With r2SCAN+SOC, we obtain for a (110) slab of Hf2Zn2Ga (Cmmm, No. 65) (d_slab = 12.0 Å) an E_vac − EF of 3.80 eV.
With r2SCAN, we obtain for a (11-20) slab of CaHg2 (P6/mmm, No. 191) (d_slab = 4.9 Å) an E_vac − EF of 3.45 eV.
Calculations on a (100) slab of Ca4Zn3In (I4/mmm, No. 139) (d_slab = 5.2 Å) with r2SCAN+D3(BJ)-ATM yield an E_vac − EF of 2.96 eV.
With TASK, we obtain for a (100) slab of SrAuIn (Pnma, No. 62) (d_slab = 15.3 Å) an E_vac − EF of 3.37 eV.
Calculations on the neutral point defect V_Se (next to 2 Hf and 1 Ta) in a sheet of HfZrTa2Se8 (calculated in a cell of 36 atoms) with r2SCAN (remark: doubtful) yield an E_vac − EF of 5.11 eV.
With PBEsol, we obtain for a (100) slab of TaVWSi6 (Fmm2, No. 42) (d_slab = 9.1 Å) an E_vac − EF of 4.24 eV.
With r2SCAN, we obtain for the (010) surface of Sc2ZrNiAu2Al3 (Amm2) (6.2 Å film) an E_vac − EF of 3.55 eV.
Calculations on a (100) slab of SrCuGa2Al (I-4m2, No. 119) (d_slab = 6.3 Å) with PBEsol yield an E_vac − EF of 3.55 eV.
Calculations on a (101) slab of SrRu2Ge2 (I4/mmm, No. 139) (d_slab = 11.9 Å) with PBEsol yield an E_vac − EF of 4.55 eV.
With PBEsol, we obtain for the (100) surface of ZrPdSn (Pnma) (13.0 Å film) an E_vac − EF of 4.41 eV.
With BLYP, we obtain for a (100) slab of TaIr5 (Cmmm, No. 65) (d_slab = 3.9 Å) an E_vac − EF of 4.11 eV.
With LDA, we obtain for a (100) surface slab of Ni2Si (thickness ≈ 8 Å) an E_vac − EF of 5.05 eV.